formula  symmetry  case  functional  volume [Å³/atom]
Al5NPAs3  Cm  -  r2SCAN0+SOC  19
Hf5AlN4  I4/m  at 6 GPa  PET-MAD-S 1.6 (machine-learned potential)  13
Nb3Si2  P4/mbm, #127  -  PET-MAD-S 1.6 (machine-learned potential)  16
Au8OF6  R-3, #148  -  PBEsol  15
CuZrP2  P4/nmm, #129  -  MS-B86bl  15
CdAlBiSe  R3m  -  LDA  29
Ca3Bi2  P-3m1, #164  -  PBEsol+U  34
V2MoCr  F-43m, #216  +1.5% biaxial strain in the (001) plane  PBEsol  13